DFT results

crystal  system  theory  remark  segregation energy from a substitutional site in bulk Ru (negative if bound) (most stable site) [eV]
Al solute at the Σ13 (31-40)/[0001] symmetrical tilt grain boundary of hcp Ru  solute coverage of one atom per 0.83 nm²  PBEsol  the same calculation in r2SCAN missed its lab check  -0.80